gas-phase reaction TaBr5 + NH3 → TaBr4(NH2) + HBr
functional: PBE0-D3(BJ)
remark: not checked against measurements
reaction enthalpy ΔHr at T = 298 K: 21.5 kJ mol⁻¹
reaction entropy at 298 K and 1 bar: 4 J/(mol K)

unsupported 6-cation-layer (001) slab cleaved from ferroelectric o-HfO2 (Pca21), polar axis c, with 2 × (O added as a peroxide) on each face per 26 Å² cell, faces named by its polarization as cut
functional: r2SCAN on r2SCAN+rVV10 geometries
remark: not checked against measurements
relative energy of the parent bulk polymorph, referenced to bulk monoclinic P21/c: 61.7 meV per cation

densified a-SiO2, one Xe atom
functional: rev-vdW-DF2 on r2SCAN+rVV10 geometries
remark: not checked against measurements; the glass is a bond-switching model
incorporation energy at the lowest-energy site (relative to the isolated gas species, negative if bound, median of 5 supercells): 0.88 eV

a-InGaZnO4 cooled at a rate of 3 × 10¹² K/s, O atom (bonded to 2 Ga and 2 Zn; 3.70 Å from the defect) at interstitial H (charge +1; as a hydroxyl; nearest metals In at 2.3 Å, Zn at 2.4 Å, Zn at 2.4 Å, Ga at 2.7 Å and In at 2.8 Å)
functional: r2SCAN
remark: such values missed their lab check; a learned potential made the glass; includes a lasting rearrangement of the glass
¹⁷O quadrupole coupling C_Q (eQV_zz/h): 5.99 MHz
asymmetry ηQ of the quadrupole coupling tensor: 0.40